crystal	system	theory	remark	log10 of the reaction rate per free site (s⁻¹) from the gas at 1 Torr and 25 °C	log10 of the reaction rate per free site (s⁻¹) from the gas at 1 Torr and 250 °C	log10 of the reaction rate per free site (s⁻¹) from the gas at 1 Torr and 600 °C	base-10 logarithm of the forward rate constant in s⁻¹ at 25 °C, with the adsorbed state as the initial state	base-10 logarithm of the forward rate constant in s⁻¹ at 250 °C, with the adsorbed state as the initial state
Si(111) with one H bonded to every outermost Si atom	etch step (*Si)SiH2Cl + H2O(g) → *SiH + SiH2Cl(OH)(g) (H2O breaking the last Si-Si back bond), 1.15 nm^2 surface supercell	transition-state theory on ωB97M-V//r²SCAN+rVV10	r2SCAN+rVV10 missed its lab check on barriers	-18.6	-9.6	-4.8	-12.3	-2.4